Relaxed structures from a DFT study of Na on Al's site at the threading edge (a-type) dislocation in AlN (P63mc)

They can include metastable forms and reference structures, such as a clean host or a free molecule. Learned potentials proposed many of the starting structures, and made any amorphous part.

The defect in the dipole's cell (Al339N340Na, net moment 2 μB), relaxed in r2SCAN:
680
Lattice="26.4386 0 -0.0002 1.6211 26.9622 -0.0001 0 0 9.9566" pbc="T T T"
Na 23.942 21.783 0.107
N 8.963 9.058 1.822
N 22.144 16.226 1.847
N 20.757 18.962 1.844
N 18.935 0.177 1.9
N 22.219 0.157 1.896
N 15.643 0.317 1.899
N 25.549 0.3 1.895
N 2.431 0.471 1.895
N 12.321 0.528 1.899
N 5.742 0.626 1.897
N 9.027 0.663 1.899
N 20.59 2.812 1.893
N 23.834 2.845 1.894
N 17.346 2.879 1.896
N 0.682 2.976 1.895
N 14.06 3.036 1.898
N 4 3.147 1.897
N 7.359 3.33 1.901
N 10.711 3.269 1.9
N 19.023 5.5 1.892
N 22.203 5.482 1.891
N 25.395 5.548 1.893
N 15.822 5.605 1.896
N 2.19 5.694 1.898
N 12.554 5.809 1.903
N 5.491 5.916 1.907
N 8.981 6.248 1.929
N 20.658 8.176 1.883
N 23.722 8.202 1.884
N 17.609 8.25 1.883
N 26.77 8.321 1.885
N 14.613 8.422 1.881
N 3.32 8.522 1.88
N 11.728 8.695 1.859
N 6.182 8.803 1.854
N 19.191 10.921 1.876
N 22.176 10.886 1.877
N 25.155 10.985 1.879
N 16.245 11.089 1.878
N 1.651 11.192 1.881
N 13.343 11.333 1.873
N 4.561 11.419 1.871
N 7.467 11.635 1.857
N 10.461 11.602 1.859
N 20.685 13.581 1.867
N 23.636 13.633 1.871
N 17.764 13.75 1.874
N 26.535 13.878 1.882
N 14.865 13.998 1.877
N 3.024 14.071 1.877
N 11.949 14.219 1.872
N 5.961 14.256 1.871
N 8.96 14.308 1.869
N 19.259 16.378 1.863
N 24.98 16.571 1.888
N 1.487 16.731 1.88
N 16.385 16.668 1.879
N 4.443 16.902 1.878
N 13.454 16.869 1.877
N 7.449 16.988 1.876
N 10.467 16.978 1.876
N 17.986 19.32 1.876
N 23.335 19.298 1.857
N 26.304 19.373 1.876
N 2.855 19.538 1.882
N 15.045 19.517 1.88
N 5.904 19.644 1.882
N 12.03 19.635 1.881
N 8.972 19.678 1.882
N 20.287 21.791 1.907
N 16.97 22.069 1.895
N 27.509 22.108 1.882
N 13.76 22.239 1.891
N 4.255 22.251 1.888
N 7.421 22.326 1.888
N 10.585 22.325 1.889
N 22.195 24.42 1.903
N 18.848 24.549 1.903
N 25.588 24.576 1.885
N 2.493 24.774 1.893
N 15.518 24.777 1.897
N 5.77 24.917 1.893
N 12.248 24.932 1.895
N 9.012 24.979 1.894
Al 18.956 1.988 2.474
Al 22.216 1.971 2.47
Al 15.676 2.123 2.474
Al 25.504 2.094 2.473
Al 2.375 2.26 2.475
Al 12.353 2.334 2.476
Al 5.707 2.429 2.475
Al 9.025 2.477 2.475
Al 20.608 4.612 2.475
Al 23.811 4.645 2.476
Al 17.4 4.677 2.477
Al 0.605 4.766 2.478
Al 14.154 4.83 2.48
Al 3.883 4.933 2.48
Al 7.261 5.128 2.493
Al 10.831 5.051 2.508
Al 19.108 7.295 2.48
Al 22.196 7.277 2.479
Al 25.284 7.344 2.481
Al 16.047 7.398 2.482
Al 1.905 7.482 2.483
Al 13.047 7.581 2.485
Al 4.886 7.675 2.485
Al 10.192 7.889 2.486
Al 7.68 7.969 2.497
Al 17.668 10.042 2.48
Al 20.673 9.964 2.479
Al 23.692 9.992 2.48
Al 26.685 10.117 2.481
Al 14.713 10.22 2.478
Al 3.188 10.319 2.479
Al 11.811 10.48 2.473
Al 6.086 10.568 2.476
Al 8.954 10.756 2.473
Al 19.182 12.698 2.478
Al 22.173 12.662 2.478
Al 25.149 12.769 2.481
Al 16.244 12.882 2.477
Al 1.625 12.992 2.479
Al 13.339 13.125 2.476
Al 4.547 13.201 2.477
Al 7.472 13.383 2.478
Al 10.433 13.354 2.478
Al 20.662 15.337 2.476
Al 23.649 15.397 2.481
Al 17.744 15.531 2.476
Al 26.516 15.68 2.481
Al 14.857 15.793 2.477
Al 3.014 15.86 2.479
Al 5.967 16.029 2.478
Al 11.931 15.994 2.478
Al 8.955 16.077 2.478
Al 22.139 17.942 2.466
Al 19.277 18.141 2.471
Al 24.879 18.391 2.478
Al 1.411 18.52 2.475
Al 16.45 18.465 2.478
Al 4.406 18.687 2.476
Al 13.502 18.655 2.478
Al 7.445 18.769 2.476
Al 10.488 18.759 2.477
Al 21.615 20.497 2.486
Al 18.493 21.062 2.463
Al 26.045 21.113 2.508
Al 2.707 21.324 2.463
Al 15.303 21.292 2.469
Al 5.855 21.43 2.473
Al 12.143 21.418 2.473
Al 8.999 21.463 2.474
Al 20.482 23.612 2.466
Al 23.932 23.767 2.482
Al 17.121 23.857 2.47
Al 27.321 23.881 2.455
Al 4.165 24.034 2.47
Al 13.843 24.029 2.472
Al 7.402 24.115 2.472
Al 10.616 24.116 2.473
Al 22.19 26.269 2.465
Al 18.886 26.367 2.471
Al 25.541 26.385 2.457
Al 2.43 26.558 2.471
Al 15.562 26.577 2.472
Al 5.736 26.709 2.472
Al 12.269 26.733 2.473
Al 9.01 26.778 2.473
N 24.272 21.89 2.617
N 10.227 7.812 4.343
N 7.653 7.865 4.345
N 8.95 10.726 4.33
N 20.654 15.312 4.35
N 22.148 17.884 4.324
N 19.285 18.124 4.341
N 18.955 2.008 4.385
N 22.217 1.997 4.383
N 15.673 2.146 4.386
N 25.509 2.132 4.381
N 2.377 2.292 4.384
N 12.346 2.36 4.39
N 5.709 2.455 4.39
N 9.024 2.5 4.391
N 20.609 4.626 4.38
N 17.404 4.69 4.382
N 23.811 4.662 4.38
N 0.601 4.788 4.381
N 14.156 4.848 4.386
N 3.876 4.955 4.386
N 10.802 5.093 4.392
N 7.264 5.152 4.394
N 19.113 7.294 4.372
N 22.196 7.28 4.373
N 25.279 7.344 4.372
N 16.059 7.389 4.371
N 1.888 7.475 4.37
N 4.85 7.647 4.364
N 13.075 7.557 4.364
N 17.662 10.028 4.367
N 20.671 9.957 4.368
N 23.695 9.983 4.368
N 26.69 10.102 4.369
N 14.707 10.2 4.367
N 3.19 10.299 4.367
N 6.088 10.538 4.354
N 11.805 10.453 4.357
N 22.175 12.649 4.363
N 19.17 12.681 4.362
N 25.164 12.749 4.365
N 16.228 12.861 4.365
N 1.636 12.972 4.369
N 13.324 13.102 4.364
N 4.558 13.18 4.363
N 10.423 13.333 4.354
N 7.476 13.363 4.353
N 23.665 15.369 4.356
N 17.732 15.512 4.361
N 26.523 15.66 4.371
N 3.024 15.842 4.368
N 14.845 15.772 4.367
N 5.974 16.014 4.364
N 11.923 15.978 4.364
N 8.954 16.064 4.362
N 16.457 18.444 4.368
N 24.871 18.369 4.372
N 1.411 18.505 4.369
N 13.505 18.643 4.37
N 4.411 18.678 4.371
N 7.448 18.763 4.37
N 10.49 18.753 4.37
N 21.69 20.559 4.398
N 18.523 21.067 4.393
N 26.098 21.131 4.405
N 2.725 21.327 4.374
N 15.317 21.295 4.384
N 5.862 21.435 4.377
N 12.151 21.423 4.38
N 9.004 21.469 4.378
N 20.49 23.624 4.394
N 23.985 23.832 4.402
N 17.125 23.875 4.388
N 27.328 23.917 4.378
N 13.845 24.046 4.384
N 4.169 24.056 4.382
N 7.405 24.133 4.382
N 10.618 24.131 4.382
N 22.193 26.288 4.387
N 18.883 26.389 4.389
N 25.553 26.444 4.375
N 2.434 26.597 4.382
N 15.558 26.602 4.387
N 5.74 26.737 4.385
N 9.012 26.8 4.386
N 12.267 26.755 4.386
Al 24.449 22.026 4.672
Al 12.56 5.816 4.942
Al 5.471 5.923 4.938
Al 8.963 6.306 4.865
Al 8.958 8.999 4.943
Al 18.938 0.202 4.96
Al 22.229 0.191 4.958
Al 15.639 0.344 4.961
Al 25.557 0.345 4.96
Al 2.434 0.503 4.963
Al 5.742 0.648 4.961
Al 12.317 0.553 4.961
Al 9.025 0.682 4.96
Al 20.592 2.832 4.961
Al 17.347 2.898 4.961
Al 23.837 2.871 4.96
Al 0.683 3.005 4.961
Al 14.058 3.059 4.959
Al 3.998 3.172 4.959
Al 10.707 3.299 4.953
Al 7.357 3.351 4.954
Al 19.027 5.509 4.961
Al 22.204 5.493 4.962
Al 15.83 5.613 4.958
Al 25.392 5.56 4.96
Al 2.178 5.705 4.956
Al 17.611 8.243 4.966
Al 20.659 8.173 4.966
Al 23.722 8.199 4.966
Al 26.767 8.314 4.966
Al 14.617 8.406 4.966
Al 3.312 8.505 4.965
Al 11.724 8.664 4.956
Al 6.186 8.763 4.957
Al 19.183 10.906 4.968
Al 22.177 10.874 4.969
Al 25.163 10.969 4.969
Al 16.233 11.07 4.967
Al 1.661 11.172 4.966
Al 13.329 11.309 4.964
Al 4.571 11.396 4.965
Al 7.474 11.606 4.963
Al 10.445 11.572 4.962
Al 20.677 13.559 4.969
Al 23.648 13.61 4.971
Al 17.749 13.729 4.967
Al 26.55 13.854 4.967
Al 14.846 13.974 4.965
Al 3.038 14.052 4.968
Al 5.972 14.237 4.966
Al 11.931 14.196 4.965
Al 8.957 14.291 4.964
Al 22.144 16.186 4.965
Al 19.253 16.359 4.967
Al 24.991 16.538 4.966
Al 16.373 16.643 4.967
Al 1.498 16.718 4.972
Al 4.452 16.889 4.969
Al 13.443 16.85 4.968
Al 7.451 16.978 4.967
Al 10.462 16.966 4.967
Al 20.791 18.937 4.953
Al 23.293 19.144 5.01
Al 18.009 19.295 4.972
Al 26.308 19.365 4.99
Al 2.856 19.534 4.971
Al 15.056 19.502 4.971
Al 5.905 19.642 4.969
Al 12.033 19.629 4.969
Al 8.974 19.676 4.968
Al 20.292 21.802 4.965
Al 16.977 22.079 4.965
Al 27.56 22.136 4.989
Al 13.763 22.248 4.966
Al 4.26 22.261 4.968
Al 7.423 22.336 4.966
Al 10.587 22.333 4.966
Al 22.195 24.466 4.969
Al 18.845 24.577 4.962
Al 25.646 24.672 4.977
Al 2.5 24.809 4.963
Al 15.515 24.799 4.964
Al 5.771 24.938 4.964
Al 12.246 24.949 4.964
Al 9.012 24.996 4.964
N 24.454 22.02 6.644
N 11.728 8.695 6.838
N 6.182 8.804 6.832
N 8.963 9.058 6.8
N 4.561 11.419 6.849
N 7.467 11.635 6.836
N 10.461 11.602 6.837
N 20.684 13.579 6.845
N 23.636 13.632 6.849
N 11.949 14.219 6.85
N 5.962 14.256 6.85
N 8.96 14.308 6.847
N 22.143 16.219 6.822
N 19.257 16.375 6.843
N 20.749 18.943 6.809
N 18.94 0.173 6.873
N 22.223 0.154 6.877
N 15.643 0.317 6.877
N 25.548 0.301 6.872
N 2.433 0.473 6.873
N 12.321 0.528 6.877
N 5.743 0.626 6.875
N 9.027 0.663 6.877
N 20.591 2.811 6.872
N 23.834 2.846 6.872
N 17.347 2.877 6.873
N 0.682 2.976 6.873
N 14.061 3.035 6.876
N 4.001 3.148 6.875
N 7.359 3.33 6.879
N 10.711 3.269 6.878
N 19.023 5.499 6.87
N 22.203 5.482 6.869
N 25.395 5.548 6.871
N 15.822 5.604 6.874
N 2.19 5.694 6.876
N 12.554 5.809 6.882
N 5.491 5.916 6.885
N 8.981 6.248 6.908
N 17.609 8.25 6.862
N 20.658 8.176 6.862
N 23.722 8.202 6.862
N 26.77 8.321 6.863
N 14.613 8.422 6.859
N 3.32 8.522 6.858
N 19.19 10.92 6.854
N 22.176 10.886 6.855
N 25.155 10.985 6.857
N 16.245 11.089 6.856
N 1.651 11.192 6.859
N 13.343 11.333 6.852
N 17.764 13.748 6.852
N 26.535 13.878 6.859
N 14.865 13.998 6.856
N 3.024 14.072 6.855
N 24.979 16.571 6.859
N 1.488 16.734 6.857
N 16.384 16.667 6.857
N 4.444 16.902 6.856
N 13.453 16.869 6.856
N 7.449 16.988 6.855
N 10.466 16.978 6.854
N 17.984 19.319 6.855
N 23.328 19.3 6.886
N 26.306 19.369 6.851
N 2.856 19.539 6.861
N 15.043 19.517 6.858
N 5.904 19.644 6.86
N 12.029 19.635 6.859
N 8.972 19.678 6.86
N 20.272 21.787 6.885
N 16.966 22.069 6.872
N 27.543 22.121 6.869
N 4.258 22.249 6.866
N 13.758 22.24 6.869
N 7.422 22.326 6.866
N 10.585 22.325 6.867
N 22.184 24.411 6.872
N 18.846 24.548 6.88
N 25.626 24.587 6.872
N 2.502 24.78 6.869
N 15.517 24.777 6.875
N 5.772 24.917 6.871
N 12.248 24.932 6.873
N 9.013 24.979 6.872
Al 22.134 17.933 7.441
Al 18.483 21.063 7.444
Al 15.3 21.292 7.448
Al 20.478 23.609 7.45
Al 17.12 23.857 7.449
Al 18.887 26.366 7.448
Al 18.957 1.985 7.452
Al 22.216 1.97 7.452
Al 15.677 2.123 7.452
Al 25.504 2.094 7.455
Al 2.376 2.261 7.454
Al 12.353 2.334 7.454
Al 5.707 2.429 7.454
Al 9.025 2.477 7.454
Al 20.608 4.611 7.454
Al 23.811 4.644 7.455
Al 17.401 4.676 7.455
Al 0.605 4.766 7.457
Al 14.154 4.829 7.458
Al 3.883 4.933 7.459
Al 7.261 5.128 7.471
Al 10.831 5.051 7.486
Al 19.108 7.295 7.458
Al 22.196 7.277 7.458
Al 25.284 7.344 7.459
Al 16.047 7.397 7.461
Al 1.905 7.482 7.462
Al 13.047 7.581 7.463
Al 4.886 7.675 7.463
Al 10.192 7.889 7.464
Al 7.68 7.969 7.475
Al 17.668 10.041 7.458
Al 20.673 9.964 7.458
Al 23.693 9.991 7.458
Al 26.685 10.117 7.459
Al 14.713 10.22 7.457
Al 3.188 10.319 7.457
Al 11.811 10.48 7.452
Al 6.086 10.568 7.454
Al 8.954 10.756 7.451
Al 19.181 12.697 7.456
Al 22.173 12.661 7.456
Al 25.15 12.769 7.458
Al 16.243 12.881 7.455
Al 1.625 12.992 7.456
Al 13.339 13.125 7.454
Al 4.547 13.202 7.456
Al 7.472 13.383 7.457
Al 10.433 13.354 7.456
Al 20.661 15.334 7.454
Al 23.65 15.396 7.458
Al 17.742 15.529 7.455
Al 26.516 15.681 7.456
Al 14.856 15.793 7.455
Al 3.014 15.861 7.457
Al 5.967 16.029 7.457
Al 11.931 15.994 7.457
Al 8.955 16.077 7.457
Al 19.272 18.137 7.454
Al 24.883 18.387 7.46
Al 1.409 18.523 7.465
Al 16.447 18.464 7.456
Al 4.407 18.687 7.456
Al 13.501 18.655 7.456
Al 7.445 18.769 7.455
Al 10.488 18.759 7.455
Al 21.578 20.476 7.456
Al 26.024 21.14 7.46
Al 2.715 21.321 7.466
Al 5.857 21.429 7.453
Al 12.143 21.418 7.451
Al 8.999 21.463 7.452
Al 23.948 23.712 7.467
Al 27.341 23.884 7.462
Al 4.169 24.033 7.451
Al 13.843 24.029 7.45
Al 7.403 24.115 7.451
Al 10.616 24.116 7.451
Al 22.194 26.257 7.454
Al 25.541 26.386 7.467
Al 2.432 26.561 7.453
Al 15.562 26.577 7.45
Al 5.737 26.709 7.451
Al 12.269 26.733 7.451
Al 9.01 26.779 7.451
N 16.058 7.39 9.349
N 1.888 7.473 9.348
N 4.851 7.646 9.342
N 13.075 7.558 9.343
N 10.227 7.812 9.322
N 7.653 7.864 9.323
N 17.662 10.028 9.345
N 20.671 9.956 9.346
N 23.695 9.982 9.347
N 26.691 10.1 9.347
N 14.706 10.2 9.345
N 3.191 10.297 9.345
N 6.088 10.537 9.332
N 11.805 10.453 9.336
N 8.951 10.726 9.308
N 22.174 12.646 9.341
N 19.168 12.679 9.34
N 25.164 12.745 9.343
N 16.228 12.861 9.344
N 1.638 12.967 9.347
N 13.324 13.103 9.343
N 4.56 13.178 9.342
N 10.423 13.333 9.332
N 7.477 13.363 9.331
N 20.651 15.306 9.329
N 23.665 15.362 9.335
N 17.732 15.513 9.34
N 26.529 15.645 9.347
N 3.027 15.837 9.347
N 14.845 15.772 9.345
N 5.975 16.014 9.342
N 11.922 15.978 9.342
N 8.954 16.064 9.34
N 22.125 17.866 9.297
N 19.287 18.128 9.324
N 24.889 18.317 9.347
N 16.456 18.444 9.346
N 13.505 18.644 9.349
N 7.448 18.764 9.349
N 10.49 18.753 9.348
N 26.067 21.082 9.313
N 23.9 23.901 9.312
N 18.948 2.018 9.363
N 22.217 1.996 9.362
N 15.671 2.148 9.365
N 25.508 2.126 9.362
N 2.376 2.29 9.363
N 12.345 2.361 9.369
N 5.709 2.455 9.368
N 9.024 2.5 9.369
N 20.609 4.626 9.358
N 17.401 4.693 9.36
N 23.811 4.66 9.358
N 0.601 4.785 9.36
N 14.155 4.849 9.364
N 3.876 4.953 9.365
N 10.801 5.093 9.37
N 7.264 5.151 9.373
N 19.112 7.294 9.351
N 22.196 7.279 9.351
N 25.279 7.343 9.351
N 1.416 18.488 9.354
N 4.411 18.677 9.35
N 21.667 20.561 9.358
N 18.514 21.069 9.373
N 2.717 21.328 9.366
N 15.314 21.295 9.363
N 5.859 21.436 9.357
N 12.15 21.423 9.358
N 9.003 21.469 9.356
N 20.478 23.632 9.376
N 17.122 23.877 9.367
N 27.316 23.911 9.367
N 13.844 24.046 9.363
N 4.166 24.055 9.362
N 7.404 24.133 9.36
N 10.618 24.131 9.361
N 22.163 26.324 9.369
N 18.877 26.393 9.367
N 25.553 26.432 9.37
N 2.433 26.59 9.362
N 15.556 26.603 9.366
N 5.74 26.736 9.363
N 9.011 26.8 9.364
N 12.266 26.755 9.365
Al 8.963 6.305 9.843
Al 18.927 0.213 9.938
Al 22.224 0.181 9.928
Al 15.636 0.345 9.939
Al 25.551 0.33 9.938
Al 2.43 0.498 9.94
Al 5.741 0.647 9.939
Al 12.316 0.553 9.939
Al 9.024 0.682 9.938
Al 20.591 2.83 9.938
Al 17.343 2.903 9.939
Al 23.837 2.866 9.937
Al 0.682 3.001 9.939
Al 14.057 3.06 9.937
Al 3.997 3.171 9.937
Al 10.707 3.299 9.931
Al 7.356 3.35 9.932
Al 19.027 5.508 9.939
Al 22.204 5.491 9.94
Al 15.829 5.615 9.936
Al 25.392 5.559 9.938
Al 2.177 5.704 9.934
Al 12.56 5.816 9.92
Al 5.47 5.922 9.916
Al 17.611 8.243 9.944
Al 20.659 8.173 9.944
Al 23.722 8.197 9.944
Al 26.767 8.312 9.944
Al 14.617 8.407 9.944
Al 3.312 8.504 9.944
Al 11.724 8.664 9.935
Al 6.186 8.762 9.935
Al 8.958 8.999 9.921
Al 19.183 10.905 9.947
Al 22.177 10.872 9.947
Al 25.164 10.967 9.947
Al 16.233 11.07 9.945
Al 1.662 11.169 9.945
Al 13.329 11.309 9.942
Al 4.572 11.395 9.943
Al 7.474 11.606 9.941
Al 10.445 11.572 9.94
Al 20.676 13.555 9.948
Al 23.648 13.605 9.949
Al 17.749 13.73 9.945
Al 26.553 13.847 9.945
Al 3.04 14.049 9.946
Al 14.846 13.974 9.944
Al 5.973 14.237 9.944
Al 11.931 14.197 9.944
Al 8.957 14.291 9.942
Al 22.142 16.174 9.946
Al 19.254 16.361 9.944
Al 25.002 16.515 9.948
Al 16.373 16.643 9.945
Al 1.5 16.711 9.949
Al 4.451 16.889 9.947
Al 13.443 16.85 9.947
Al 7.451 16.978 9.946
Al 10.462 16.966 9.946
Al 20.794 18.95 9.938
Al 18.008 19.297 9.95
Al 26.301 19.38 9.935
Al 2.85 19.533 9.947
Al 15.055 19.503 9.95
Al 5.903 19.642 9.947
Al 12.033 19.629 9.948
Al 8.973 19.676 9.946
Al 20.284 21.806 9.936
Al 16.974 22.081 9.945
Al 27.473 22.1 9.925
Al 13.762 22.249 9.945
Al 4.25 22.26 9.946
Al 7.421 22.336 9.945
Al 10.586 22.334 9.944
Al 22.218 24.487 9.911
Al 18.845 24.58 9.939
Al 25.557 24.598 9.91
Al 2.483 24.795 9.942
Al 15.514 24.8 9.942
Al 5.767 24.937 9.942
Al 12.246 24.95 9.942
Al 9.011 24.996 9.942
Al 23.316 19.068 9.951
